DFT results

When an O atom (bonded to 1 In, 1 Ga and 1 Zn; 3.20 Å from the defect) at interstitial H (charge +1; as a hydroxyl; nearest metals Ga at 2.4 Å, Zn at 2.5 Å, Zn at 2.7 Å, Zn at 2.7 Å and Zn at 3.2 Å) in amorphous InGaZnO4 of low density (4.75 g/cm³) is calculated with r²SCAN (remark: not checked against measurements; a learned potential made the glass; without the cell's charged background, about 0.2 eV higher per unit of positive charge; with the core hole its sign may differ), the initial-state O 1s binding-energy shift (relative to its element's mean in the defect-free film) is 0.53 eV and the initial-state O 1s binding-energy shift (relative to the same atom without the defect) is 0.32 eV.